Calculated properties

With HSE06, we obtain for Pd3InO6 (Cmmm, #65) a theoretical electronic band gap of 0.00 eV. Calculations on Mg6PtAu12 (R-3, #148) with r2SCAN yield a theoretical electronic band gap of 0.00 eV. Calculations on NaSm2US6 (R3, #146) with HSE06 (remark: 4f levels left out) yield a theoretical electronic band gap of 2.86 eV. Calculations on YbMgSn (P-62m, #189) with HSE06 yield a theoretical electronic band gap of 0.11 eV.